r2SCAN+D3(BJ) gives monoclinic LuCl2Br [C2/m] a hole mass (harmonic mean over directions) of 1.043 m_e, a shear modulus (Hill average) of 7.17 GPa, a Young's modulus (Hill average) of 18.65 GPa and a Poisson's ratio (Hill average) of 0.300.

PBEsol predicts that triclinic ordered RbAlSe1.5S0.5 [P1] has a hole mass (harmonic mean over directions) of 1.235 m_e, a shear modulus (Hill average) of 7.79 GPa, a Young's modulus (Hill average) of 20.04 GPa, a highest zone-centre vibration of the computed cell of 474.9 cm⁻¹, a median energy of the optical transitions of 6.277 eV and an energy of mixing from RbAlS2 and RbAlSe2 in the C2/c structure of 1.868 meV/atom.

r2SCAN+D3(BJ) gives monoclinic ordered Bi2S0.5Se2.5 [Cm] a hole mass (harmonic mean over directions) of 0.334 m_e.

mTASK predicts that ScIn2Ga4AlAs8 [Pm] has a hole mass (harmonic mean over directions) of 0.263 m_e.

revTPSS gives trigonal Ba3As2O2Se6 [P-3m1] (remark: doubtful) a hole mass (harmonic mean over directions) of 0.676 m_e.

PBEsol+D3(BJ) gives orthorhombic Ca3PClIBr [Pmmm] a hole mass (harmonic mean over directions) of 0.317 m_e, a shear modulus (Hill average) of 26.99 GPa, a Young's modulus (Hill average) of 66.75 GPa, a highest zone-centre vibration of the computed cell of 284.3 cm⁻¹, a Poisson's ratio (Hill average) of 0.237 and a longitudinal speed of sound in a polycrystal of 4.828 km/s.

r2SCAN predicts that triclinic ordered Ca5N2Se1.5S0.5 [P1] (remark: doubtful) has a hole mass (harmonic mean over directions) of 0.718 m_e.

r2SCAN+D3(BJ) gives a sheet of AlAsSiS [P3m1] (1 layer) a hole mass (harmonic mean over directions) of 0.178 m_e.

rVV10 gives monoclinic In2Ga4Te5Se [Cm] a hole mass (harmonic mean over directions) of 0.148 m_e, a shear modulus (Hill average) of 13.65 GPa, a Young's modulus (Hill average) of 34.48 GPa and a Poisson's ratio (Hill average) of 0.263.

r2SCAN+rVV10 predicts that NaAg3ZrS4 [P-43m] has a hole mass (harmonic mean over directions) of 0.747 m_e.

rev-vdW-DF2 gives InAlS2 [Pnma] a hole mass (harmonic mean over directions) of 0.514 m_e.

r2SCAN predicts that monoclinic ordered Sc0.75In0.25N [C2/c] has a hole mass (harmonic mean over directions) of 0.596 m_e.

LDA predicts that monoclinic BeZnTeS [Cm] has a hole mass (harmonic mean over directions) of 0.303 m_e.

rVV10 gives a two-dimensional crystal of rhombohedral TiSnPtS6 [R3] (2 ML) (remark: doubtful) a hole mass (harmonic mean over directions) of 0.565 m_e.

PBEsol predicts that tetragonal ordered Cs0.25K0.75NaSe0.5Te0.5 [I4mm] (remark: doubtful) has a hole mass (harmonic mean over directions) of 1.069 m_e.

TASK gives monoclinic Pb4AsI5 [C2/m] a hole mass (harmonic mean over directions) of 0.290 m_e.